r²SCAN predicts that an extra Mo atom in amorphous Sc2O3 (charge +4, mean over cells' lowest sites) (remark: this method missed its lab check; a learned potential made the glass) has a shortest interatomic distance from Mo of 1.99 Å.